Computed values

r²SCAN predicts that TiCrAlC (space group P3m1) has a density of states N(E) averaged over approximately EF ± 0.4 eV of 0.594 states/eV per atom.

LDA predicts that Si7C3Ge4 (space group Imm2) has a density of states N(E) averaged over approximately EF ± 0.4 eV of 0.104 states/eV per atom.

GGA-PBEsol predicts that trigonal ScInBN₃ (space group No. 164) (remark: doubtful) has a density of states N(E) averaged over approximately EF ± 0.4 eV of 0.195 states/eV per atom.

AM05 predicts that cubic VS₂ (space group No. 205) has a density of states N(E) averaged over approximately EF ± 0.4 eV of 0.906 states/eV per atom, a spin polarisation near the Fermi level of 53.65 % and a largest atomic spin magnetic moment of 1.524 μ_B.